Computed values

| compound | symmetry | system | functional | theoretical band gap E_g [eV] | observed |
|---|---|---|---|---|---|
| K2AlTlTe4 | #121 | - | BEEF-vdW | 0.63 | - |
| CdSnTeO6 | #149 | with the lattice vectors of CdGeTeO6 | AM05 | 2.10 | - |
| Sn2S3Te | #164 | +0.5% (0001) biaxial strain | DFT-LDA | 0.38 | - |
| TlHHfF6 | #1 | - | DD-r²SCANH | 9.28 | - |
| W2MoC2Si | Amm2 | - | HSE06 hybrid DFT | 0.00 | - |
| BN | F-43m | +2.25% shear strain between [110] and [001] | DD-r²SCANH | 6.64 | unstrained BN (cubic, F-43m): band gap = 6.0 eV (uncertainty 0.5 eV, X-ray emission spectra) |
| monoclinic HfO2 | - | [001]–[010] shear strain: +1.12% | r2SCAN meta-GGA | 4.60 | unstrained HfO2 (monoclinic, P21/c): band gap = 5.7 eV |
| Ge2SiN4 | #74 | -2.25% biaxial (001) strain at constant perpendicular cell length | AK13 | 3.50 | - |